First-principles data

Within r2SCAN+rVV10, a-Si–Se (23 at.% Si and 77 at.% Se) (remark: a learned potential made the glass) is found to have a harmonic vibrational heat capacity per unit mass at 500 K of 0.357 J g⁻¹ K⁻¹ and a harmonic vibrational heat capacity per unit mass at 600 K of 0.361 J g⁻¹ K⁻¹.
amorphous Si70Al30 oxynitride with 17% N was studied in HSE (remark: a learned potential made the glass), where its computed Eg (with band tails) equals 4.719 eV.
Within r²SCAN, a-Si–Te (37 at.% Si and 63 at.% Te) (remark: a learned potential made the glass) is found to have a static dielectric constant of 11.663.
Within r2SCAN+rVV10, amorphous Al50Si50 oxynitride with 47% N (remark: a learned potential made the glass) is found to have a mass density of 3.008 g/cm^3, a Young's modulus of elasticity of 185.293 GPa, an average cation coordination number of 4.183, an average bond length of 1.779 Å and an energy of formation of -2.131 eV per atom.
Titanium at the germanium position in a-GeO (atomic ratio Ge:O = 33.3:66.7) (mean over sites) was studied in r²SCAN (remark: the same calculation in HSE06 failed its lab check; a learned potential made the glass; only 2 of 6 sites gave a value), where its transition level ε(0/−) measured from the VBM equals 4.49 eV and its transition level ε(−/2−) measured from the VBM equals 3.39 eV.
a-As–Te–Se (49 at.% As, 40 at.% Te and 11 at.% Se) was studied in r2SCAN+rVV10 (remark: a learned potential made the glass), where its harmonic vibrational heat capacity per unit mass at 500 K equals 0.255 J g⁻¹ K⁻¹ and its harmonic vibrational heat capacity per unit mass at 600 K equals 0.256 J g⁻¹ K⁻¹.
Within r2SCAN+rVV10, amorphous tin silicon tungsten oxide (Si/(Sn+Si+W) = 0.25, W/(Sn+Si+W) = 0.08) (remark: a learned potential made the glass) is found to have a mass density of 5.48 g/cm^3.
Within r2SCAN+rVV10, a-Ge–Si–Te (27 at.% Ge, 34 at.% Si and 39 at.% Te) (remark: a learned potential made the glass) is found to have a mass density of 4.579 g/cm^3, a Young's modulus of elasticity of 41.263 GPa, an average atomic coordination of 3.217, an average bond length of 2.518 Å and an energy of formation of 0.084 eV per atom.